DFT results

ScV2Al4 in I4/mmm was studied in MS2, where its average DOS within approximately ±0.2 eV of the Fermi level equals 0.479 states/eV per atom. TaIr2Cu in I4/mmm was studied in r2SCAN, where its electron-phonon resistivity at 300 K equals 12 uOhm cm. ordered Mg0.2Zn0.8Se0.6Te0.4 in R3m ((0001)-plane biaxial strain: -1%) was studied in PET-OMat-S (machine-learned potential), where its strain energy equals 1.594 meV per atom and its average in-plane stress (σ_xx + σ_yy)/2 (tensile > 0) equals -0.964 GPa. K2Cd2OSe2 in C2/m ((010)-plane biaxial strain: +3%) was studied in r2SCAN+rVV10, where its calculated minimum direct energy gap equals 1.624 eV. LaTi2Ir2 in Fmmm was studied in PET-OMat-S (machine-learned potential), where its volume equals 20 Å³ per atom. CoCu in Pm-3m was studied in PBEsol, where its largest on-site spin moment equals 1.407 Bohr magnetons. Within HSE12s, LaRuCuB2 in I-4m2 is found to have a compression modulus of 132 GPa. Within LDA, BaAsF in Cmcm ((001)-plane biaxial strain: -2%) (remark: doubtful) is found to have an average DOS within approximately ±0.2 eV of the Fermi level of 0.167 states/eV per atom. SiGe4C in Cm was studied in SevenNet-l3i5 (machine-learned potential) (remark: doubtful: it relaxed to a cell whose proportions differ from the given one's by over 8%), where its volume equals 19 Å³ per atom. Within r2SCAN, B4NP2Sb in P3m1 (remark: without LO-TO splitting) is found to have an ω_max(Γ) of 922 1/cm. beta-zinc molybdenum oxide (under biaxial strain of -4.5% in the (100) plane, other dimensions fixed) was studied in HSE06, where its calculated bandgap energy equals 3.7 eV. When unstrained ZnMoO4 (wolframite, P2/c) is measured, the band gap is 3.22 eV. ScSbO4 in Cmmm ((010)-plane biaxial strain: -1%) was studied in MACE-MPA-0 (machine-learned potential), where its volume equals 12 Å³ per atom. Within HISS, SrCr2C2 in I4/mmm (remark: doubtful; without LO-TO splitting) is found to have an ω_max(Γ) of 487 1/cm. Ti2CuAg3 in P-6m2 ((11-20)-plane biaxial strain: +0.75%) was studied in TM, where its average DOS within approximately ±0.2 eV of the Fermi level equals 0.762 states/eV per atom, its strain energy equals 1.027 meV per atom and its average in-plane stress (σ_xx + σ_yy)/2 (tensile > 0) equals 1.750 GPa. Within MACE-MPA-0 (machine-learned potential), TaNiSi in F-43m is found to have a shear modulus (VRH average) of 81.82 GPa, an isotropic Young's modulus in the Voigt–Reuss–Hill (VRH) scheme of 219.8 GPa, an elastic stiffness c11 of 340.6 GPa, an elastic stiffness c12 of 179.5 GPa, an elastic stiffness c44 of 82.71 GPa and a Poisson's ratio (Voigt–Reuss–Hill average) of 0.343. Within HSE06, Co2NiAl3 in P4/mmm is found to have a volume of 11 Å³ per atom. Within PET-MAD-S 1.6 (machine-learned potential), Ni3AgAu2In6 in R-3 is found to have a volume of 20 Å³ per atom. Within MACE-MPA-0 (machine-learned potential), Pb3Hf2ZrO9 in P3m1 is found to have a compression modulus of 130 GPa. Within MS-PBEl, LaHf2Zn in P4/mmm is found to have a heat of formation of 0.0 eV atom⁻¹. Within SOGGA, Hg2OTe in Cm is found to have a volume of 23 Å³ per atom. Within r2SCAN, Fr2KScBr2Cl4 in I4/mmm is found to have an average ε_∞ of 2.783, a n_avg (long-wavelength limit, mean over directions) of 1.668 and a n_e − n_o of 0.017. Within PBEsol, VTa4TiC6 in P-3m1 (remark: without LO-TO splitting) is found to have an ω_max(Γ) of 709 1/cm. In2BiP in P-4m2 was studied in PBEsol, where its transverse sound velocity v_t of the polycrystalline aggregate equals 1.722 km/s and its Debye temperature from elastic wave velocities equals 182.6 K. Within PET-MAD-S 1.6 (machine-learned potential), SrLaCu2Sb2 in P-3m1 is found to have a compression modulus of 58 GPa.